First-principles data

At the r2SCAN+rVV10 level, the removal of one surface atom as AlBr3(g) on Br adsorbed on clean Al(100), coverage 12.6 nm⁻² (surface area of 1.27 nm² per cell) (remark: not checked against measurements; a rebuilt layer, which a real surface needn't reach; an upper bound) shows an energy required for removal at the least strongly held site found, any ligands being taken from the surface of 0.87 eV.
According to r2SCAN+rVV10 with HSE06 band edges, substitutional Bi on the Pb site (Bi_Pb) in B1 lead(II) sulfide (remark: a further charge may be stable; this method missed its lab check) has a highest thermodynamically stable charge state of 1 e and a lowest value of q among the stable charge states of 0.00 e.
At the r2SCAN level, the Al–vacancy complex (Al_Ge–V_O) in hexagonal germania (net charge +1 e) shows a partial charge q from Bader analysis of one O atom 3.2 Å away from the defect center, the higher in signed value of 2 types there of -1.26 e, a Bader charge on a single O atom at 3.5 Å from the defect centre of -1.26 e, a Bader charge on a single Ge atom at 3.6 Å from the defect centre of 2.51 e, a Bader charge on a single Ge atom at 3.9 Å from the defect centre of 2.47 e, a Bader charge on a single Ge atom at 4.2 Å from the defect centre of 2.51 e and a Bader charge on a single O atom at 4.3 Å from the defect centre of -1.27 e.
At the rev-vdW-DF2 level, the band of the antisymmetric deformation of CH3 bonded to Si (6 modes per cell) at the reacting site after the step N-H* + SiMe3(NMe2) → N-SiMe3* + HNMe2 on GaN(10-10), with one NH2 on each top Ga and one H on each top N (1.0 nm² cell) (remark: not checked against measurements; the product may have lower forms) shows an infrared intensity I⊥ (per cell, field perpendicular to the surface plane) of 10 km/mol.
According to HSE06-D3(BJ), the band of the antisymmetric N-H stretch of hydrogen-bonded NH2 bonded to Si (2 modes per cell) at the reacting site before the step N-H* + SiMe3(NMe2) → N-SiMe3* + HNMe2 on β-Si3N4(10-10) with surface densities of 4.5 nm⁻² for NH2 and 4.5 nm⁻² for NH (in-plane cell area of 1.3 nm²) has a d_avg of the bonds involved in the stretching mode of 1.013 angstrom.
According to TASK on r2SCAN geometries, InGaZnO4 (R3m) with Mn on 11.1% of the Zn sites (1.4×10²¹ cm⁻³) (crystal with Ga and Zn in separate layers, periodic array of neutral dopants, at the undoped r2SCAN lattice, no spin-orbit coupling) (remark: not checked against measurements) has a conduction band velocity normalized to the undoped band's at the level one electron per dopant would reach (corrected for the dopant array's band folding) of 0.99, a Bloch spectral weight of the unfolded CB where EF would lie if each dopant donated one electron of 99 %, a Mn-projected weight of the conduction band at the EF expected for one electron per dopant of 0.5 % and a percentage contribution of the replaced atom to the undoped conduction band, at the level it would fill to if each dopant gave one electron of 0.8 %.
At the PBEsol on r2SCAN geometries level, the recoil ejection of Cl from the surface of chlorinated α-Al2O3(0001), with 5.1 terminal Cl and 5.1 bridging OH per nm² (Cl recoil perpendicular to and away from the surface, outermost site, 1 Cl–Al surface bond, cell area 1.37 nm², 0 K) (remark: not checked against measurements) shows an unrelaxed binding energy of Cl (cost of removal as a neutral atom, all atoms fixed) of 5.51 eV.
At the PBEsol on rescaled r2SCAN geometries level, interstitial C in Mo3Al [Pm-3n] (under 1 bar each of CH4 and H2, if no compound forms) (remark: not checked against measurements) shows a log10 of the carbon solubility (atoms per host atom) at 100 °C of -40.8, a log10 of the carbon solubility (atoms per host atom) at 400 °C of -19.9 and a log10 of the carbon solubility (atoms per host atom) at 800 °C of -10.1.
At the r2SCAN level, substitutional vanadium on the La site in hexagonal lanthana [P-3m1, #164] (spin-polarized, total moment 0 μB at charge state +2 and 1 μB at charge state +1) (remark: the host also self-traps holes; such barriers missed their lab check, and real ones can be far lower) shows a ΔEb for hole capture, q = +1 (classical, from potential energy curves along the configuration coordinate) of 0.22 eV and a Marcus barrier for hole capture in charge state +1 of 0.17 eV.
At the r2SCAN level, a Zn atom (bonded to 4 O; 3.24 Å from the defect) at an O vacancy holding two H (charge 0; as two H on metals; the missing O was bonded to 2 In and 2 Zn; nearest metals Zn at 1.8 Å, In at 2.2 Å, In at 2.4 Å, Zn at 2.6 Å and Ga at 3.3 Å) in amorphous In-Ga-Zn oxide (In:Ga:Zn = 1:1:2) (remark: such values missed their lab check; a learned potential made the glass) shows a QCC C_Q for Zn-67 of -20.1 MHz and an electric field gradient asymmetry parameter of 0.41.
At the harmonic transition-state theory on RPBE//rev-vdW-DF2 level, surface reaction SiH3CH3* → CH3* + SiH3* over Si-terminated tetragonal WSi2(112) pre-covered by 18.5 W atoms per square nanometre (in-plane cell area 1.24 nm²) (remark: an adsorbed state may be short-lived; the layer is metastable; only an estimate, as no saddle converged; further bonds break past the saddle) shows a log10 kb (s⁻¹ per site, unit coverages) at 300 °C of 4.9.
At the HSE06 level, the C_Si–H complex near the interface between SiO2 and the polar faces of 4H-SiC (1.4 Å deep in 4H-SiC, interface 2, C-face (000-1) 4H-SiC/SiO2) (remark: one site in one model; its depth differs with its charge; this method missed its lab check) shows an isotropic C-13 HFC of the atom with the most spin, q = +2 of 129.0 MHz.